- electron-impact ion-pair formation from gas-phase MoH₂Cl giving rearranged MoH₂⁺ and Cl⁻: ωB97M-V//ωB97X-D3(BJ) (remark: not checked against measurements) thermochemical threshold energy at 0 K 7.39 eV
- gas-phase reaction GeMe2(OH)2 → GeMe2(OH) + OH: a collision-limit estimate on ωB97M(2)//PBE0-D3(BJ) (remark: not checked against measurements) log10 of an upper bound on the high-pressure rate constant in s⁻¹ (200 °C) -31.9, log10 of an upper bound on the high-pressure rate constant in s⁻¹ (300 °C) -23.1, log10 of an upper bound on the high-pressure rate constant in s⁻¹ (400 °C) -17.0
- β-Ga₂O₃ (C2/m, no. 12), Rh dopant on a Ga site, on the 4i site with 6 O neighbours at a mean 2.00 Å, with the pure elements as reservoirs: rev-vdW-DF2 with HSE06 band edges (remark: not checked against measurements) formation energy with Fermi level in mid gap 3.10 eV, most stable charge with Fermi level in mid gap 0.00 e
- wurtzite GaN(0001) capacitor with Hf(0001) electrodes under short-circuit boundary conditions, 8 cation planes thick, hcp Hf strained to fit the film, single domain, at the interface that the polarization points away from: r2SCAN+rVV10 (remark: not checked against measurements; an interface reacted) areal density of contacts from the film's N to the electrode's Hf 68.5 per nm², shortest length of contacts from the film's N to the electrode's Hf 2.22 Å, mean length of contacts from the film's N to the electrode's Hf 2.24 Å, areal density of contacts from the film's Ga to the electrode's Hf 34.2 per nm², shortest length of contacts from the film's Ga to the electrode's Hf 2.80 Å, mean length of contacts from the film's Ga to the electrode's Hf 2.81 Å
- amorphous mixed oxide of indium, gallium and zinc in the atomic proportions 2:1:3, O atom (bonded to 1 In, 1 Ga and 1 Zn; 3.88 Å from the defect) at interstitial H (charge +1; as a hydroxyl; nearest metals Zn at 2.3 Å, Zn at 2.3 Å, Zn at 2.7 Å, Zn at 2.7 Å and Ga at 2.8 Å): r2SCAN meta-GGA (remark: such values missed their lab check; a learned potential made the glass; the sign means little, as η is near 1) quadrupole coupling C_Q of ¹⁷O 4.12 MHz, field-gradient asymmetry η 0.93
- wet-etch step in which aqueous F⁻ breaks the Si-C bond of the SiC or SiCO model cluster SiF₃-CH₂SiH₃, 3 further explicit waters, etchant at 1 mol/L, associative path: B3LYP-D4/C-PCM (remark: this method missed its lab check) Gibbs energy rise at 25 °C (between the two points that set ωB97M-V's barrier) 137.2 kJ/mol
- α-Al₂O₃ (R3̄c, no. 167), Mg dopant on an Al site paired with H in an interstitial position, charge +1, spin 1/2, about C1 symmetry, nucleus: O with 3 Al at 1.80 to 1.84 Å, 2.67 Å from the atom with the most spin: HSE06 hybrid DFT (remark: this charge is never the stable one) isotropic ¹⁷O hyperfine coupling a -5.51 MHz, axial ¹⁷O hyperfine coupling b (A∥ = a + 2b) -5.25 MHz, quadrupole coupling eQVzz/h of ¹⁷O 3.75 MHz, field-gradient asymmetry η 0.11, net spin on the atom (in its Voronoi cell) 0.028 electrons, net s spin on the atom (in its PAW sphere) 0.001 electrons
- a single F adatom on bare NiSi(010), in the setting Pnma, whose b is the shortest axis: RPBE (remark: not checked against measurements; probably depends on the cell's size; the thin slab distorts; the surface is metastable, as it has a lower form) adsorption energy from the free atom (negative if bound) -5.132 eV
- N_O in amorphous In-Ga-Zn-O (In:Ga:Zn = 10:1:1), at an O site originally bonded to Zn at 2.03 Å, In at 2.13 Å, In at 2.16 Å, In at 2.37 Å: HSE06 hybrid DFT (remark: a learned potential made the glass; not checked against measurements, and a related check on crystals missed; the RPA puts such levels lower in energy; one site in one model; includes a lasting rearrangement of the glass) transition level below conduction band (+1/-1) 0.44 eV
- amorphous In₂O₃, O atom (bonded to 4 In; 3.44 Å from the defect) at an O vacancy (charge +2; the missing O was bonded to 3 In; nearest metals In at 2.2 Å, In at 2.6 Å, In at 2.7 Å, In at 3.4 Å and In at 3.7 Å): r2SCAN meta-GGA (remark: not checked against measurements; a learned potential made the glass; includes a lasting rearrangement of the glass; without the cell's charged background, about 0.2 eV higher per unit of positive charge; with the core hole its sign may differ) initial-state O 1s binding-energy shift (relative to its element's mean in the defect-free film) 0.69 eV, initial-state O 1s binding-energy shift (relative to the same atom without the defect) 0.31 eV
- gaseous Rh(acac)2, name: bis(acetylacetonato)rhodium: PBE0-D3(BJ)//ωB97X-D3(BJ) (remark: not checked against measurements) vertical ionization energy 7.38 eV, vertical electron affinity 1.36 eV, adiabatic electron affinity 1.41 eV, anion vertical detachment energy 1.45 eV
- O vacancy close to the interface between SiO₂ and the underlying Si₃N₄, 0.4 Å into the amorphous SiO2 from interface 1, at a site bonded to 2 Si: HISS (remark: one site in one model; the carrier is trapped on other atoms nearby; the same calculation in HSE06 missed its lab check) transition level above valence band of amorphous Si3N4 (0/-1) 3.80 eV, transition level above valence band of amorphous Si3N4 (-1/-2) 4.50 eV
- bare AlN(10-10), Cl atom (in ClMoO2; bonded to Mo, and to Al of the surface) of reacted MoO2Cl2 (split into ClMoO2 (on Al and N) and Cl (on Al)), coverage 1.08 per nm²: r2SCAN+rVV10 (remark: other products may be lower) bond length Cl-Mo 2.71 Å, bond length Cl-Al (to the surface) 2.20 Å, height above the adsorbate-free surface's top heavy atom 2.2 Å
- twin boundary on the (303̄1) plane of WC-type MoP: r2SCAN + Landauer transport (remark: this method missed its lab check on pure metals' clean boundaries) specific resistance 3.02 fΩ m², mean electron reflection probability 65.0 %, Landauer conductance per area 0.2157 ×10¹⁵ S/m²
- Nb (Im3̄m, no. 229): PBEsol + non-self-consistent spin-orbit coupling on rescaled r2SCAN geometries bulk density of states at the Fermi level 1.45 states/(eV atom)
- Ru(0001)-p(2×2)-O (θ = 1/4, hcp sites), F atom (bonded to 3 Ru of the surface) of reacted NF3 (split into FN (on Ru) and 2 × F (on Ru)), coverage 0.99 per nm²: r2SCAN on r2SCAN+rVV10 geometries (remark: other products may be lower) Bader charge of F (ground state) -0.61 e, Bader charge of F (with the core hole, counting its charge) -0.03 e, adsorbate's gain of Bader electrons with the core hole (which overstates the charge transfer) 0.47
- amorphous mixed oxide of indium, gallium and zinc in the atomic proportions 3:1:1, Zn atom (bonded to 4 O at 1.88 to 2.09 Å), defect-free, quenched sample 1: r2SCAN with semicore states (remark: such values missed their lab check; a learned potential made the glass) quadrupole coupling C_Q of ⁶⁷Zn 20.9 MHz
- solid Ga(hfac)3, molecular crystal, space group P21/c, 4 formula units per primitive cell, hypothetical packing copied from the Cr analogue: rev-vdW-DF2 density 2.128 g/cm³, lattice constant along the unique axis 12.900 Å, lowest optical phonon wavenumber at Γ 10 cm-1
- reaction Mo(N(CH3)2)2* → Mo(N(CH3)2)* + N(CH3)2* on Mo/N-terminated β-Mo2N(001): rev-vdW-DF2 (remark: the saddle has no imaginary mode on a rigid slab; an earlier saddle may be higher) Mo-C distance in the transition state (breaking bond) 2.96 Å, net Bader charge on the adsorbate in the transition state -0.65 e, zero-point correction to the forward barrier -0.07 eV
- Si (Fd3̄m, no. 227), in biaxial tension in (100), equal strains in the plane, free along its normal: r2SCAN meta-GGA strain energy (at 0.8% biaxial strain) 1.5 meV/atom, strain energy (at 2% biaxial strain) 9.0 meV/atom, strain energy (at 4% biaxial strain) 34.6 meV/atom, strain energy (at 6% biaxial strain) 74.8 meV/atom, strain energy (at 8% biaxial strain) 127.4 meV/atom, strain energy (at 10% biaxial strain) 190.2 meV/atom
- gaseous Ru(O)H, name: hydridooxoruthenium: B2GP-PLYP-D3(BJ)//ωB97X-D3(BJ) (remark: not checked against measurements; spin-contaminated) vertical electron affinity 1.03 eV
- an interstitial O2 molecule in amorphous In-Zn oxide (In:Zn = 1:1), at a site beside a void where it rests at charge 0 as a triplet O2 molecule, with O bonded to Zn at 2.39 Å, and O bonded to Zn at 2.46 Å: DD-PBE0 (remark: a learned potential made the glass; not checked against measurements, and a related check on crystals missed; one site in one model; includes a lasting rearrangement of the glass) transition level below conduction band (0/-2) 0.75 eV, transition level below conduction band (-1/-2) 0.56 eV
- gaseous HfCl4(NMe3)⁻, doublet, anion of: tetrachloro(trimethylamine)hafnium: ωB97X-D3(BJ) zero-point energy 3.487 eV
- unmodified copper (100), ordered monolayer of the carboxylic acid C7H6O2 (R-COOH → RCOO* + ½ H2, R = phenyl), 4.51 molecules per nm², 2 per cell: optB88-vdW on rev-vdW-DF2 geometries (remark: this kind of calculation missed its lab check; such changes were mostly too negative; noisy by about 0.05 eV) change in work function on coating -1.35 eV
- Si-N bond-breaking reaction in wet etching of silicon nitride by aqueous HF plus H₃O⁺ (cluster model Si(NH₂)₂F-NHSiH₃), 3 further explicit waters, etchant at 1 mol/L, its parts already together, associative path: r2SCAN-D4/SMD//B3LYP-D4 (remark: this method missed its lab check; the change with temperature is unreliable; probably overstates the barrier, as another protonated group would leave first; ωB97M-V's Si-N barriers are far below those from measured etch rates) log10 of the Eyring rate per bond in s⁻¹ (80 °C, 1 mol/L of preassociated etchant) 9.1
- wurtzite ZnO (P63mc), Fe on Zn's site, charge +1, spin 5/2, about C3v symmetry: DD-PBE0 on HSE06 geometries net spin on all the Fe atoms 4.20 electrons, net spin on all the O atoms 0.74 electrons, net spin on all the Zn atoms 0.06 electrons
- the reaction PH3* → PH2* + H* on Al/Co-terminated CoAl(110): r2SCAN+rVV10//rev-vdW-DF2 (remark: not checked against measurements; the slab's lower magnetic state isn't used) reaction energy (each species adsorbed separately) -1.23 eV
- CH₃CH₂CH₂CH₃/IrAl(110) with mixed Al/Ir termination: r2SCAN+rVV10//rev-vdW-DF2 (remark: the same calculation in rev-vdW-DF2 missed its lab check) adsorption energy (negative if bound) -0.51 eV, formation energy (against CH4(g) and H2(g)) 1.71 eV
- anatase TiO₂ co-doped with 1 Zn substituting for Ti and 2 interstitial H per 8 formula units, lowest arrangement found, stress-free, space group P1: HSE06 on r2SCAN+rVV10 geometries (remark: not checked against measurements) calculated band gap 3.6 eV
- tetragonal BaTiO₃, C in an interstitial position, with the pure elements as reservoirs: r2SCAN with HSE06 band edges (remark: the perfect host is probably unstable at 0 K; a lower state may be missing; not checked against measurements) formation energy with Fermi level in mid gap 1.12 eV, most stable charge with Fermi level in mid gap 4 e
- amorphous InGaZnO₄, Zn atom (bonded to 4 O; 3.40 Å from the defect) at an O vacancy holding one H (charge -1; as H on metal; the missing O was bonded to 2 In, 1 Ga and 1 Zn; nearest metals In at 2.1 Å, Ga at 2.1 Å, Zn at 2.2 Å, In at 2.3 Å and Zn at 3.3 Å): r2SCAN meta-GGA (remark: not checked against measurements; a learned potential made the glass; it may ionize in a larger cell; metals trap two of the electrons, and in HSE06 such forms are almost never as stable as charge +1; without the cell's charged background, about 0.2 eV higher per unit of positive charge; with the core hole its sign may differ) initial-state Zn 1s binding-energy shift (relative to its element's mean in the defect-free film) 0.47 eV, initial-state Zn 1s binding-energy shift (relative to the same atom without the defect) -0.08 eV
- the aqueous cleavage of the Ge-Ge bond of Ge(GeH3)3-GeH3 (a cluster model of germanium) by HF2⁻, 3 further explicit waters, etchant at 1 mol/L, direct path with no adduct: r2SCAN-D4/SMD//B3LYP-D4 (remark: this method missed its lab check) Gibbs energy of the reactant complex relative to the separated reactants (25 °C) 28.9 kJ/mol, Gibbs energy of the intermediate relative to the separated reactants (with the bond broken and a new group on the center, 25 °C) 155.6 kJ/mol, Gibbs energy of the second transition state relative to the separated reactants (2 H transfers, 25 °C) 163.8 kJ/mol, Gibbs energy of the product complex relative to the separated reactants (25 °C) 53.3 kJ/mol